Simulation summary

r2SCAN+rVV10 run on PH3 adsorbed on bare monoclinic HfO2(-111), coverage 0.76 per nm², intact finished: adsorbate net charge from Bader analysis = 0.08 e, vacuum-level change caused by the adsorbate = -0.50 eV
harmonic transition-state theory on optB88-vdW//rev-vdW-DF2 run on the reaction AlH2(Cp)* → AlH2* + (Cp)* on Al/Co-terminated CoAl(110) (remark: the same calculation in rev-vdW-DF2 missed its lab check on barriers; the program warned about an electronic state) finished: log10 of the rate constant of the forward reaction in s⁻¹ at 200 °C = 6.9, log10 of the rate constant of the forward reaction in s⁻¹ at 300 °C = 8.0, log10 of the rate constant of the forward reaction in s⁻¹ at 400 °C = 8.9, log10 of the reverse rate constant in s⁻¹ at 300 °C, per site at unit coverages = 9.3, reactive sticking coefficient at 300 °C (log10) = 0.0